BEEF-vdW run on Sc3PtZn3Si2 (P-62m) finished: cell volume per atom = 17.2 A^3/atom
BLYP run on IrPdGe4 (P4/mmm), on the lattice of IrNiGe4 finished: calculated energy gap = 0.00 eV